Computed values

1. V12Sn3Sb in Pmmm: r²SCAN volume 15.4 Å3/atom
2. YNpO4(OH)2 in P-1: r²SCAN heat of formation -2.47 eV/atom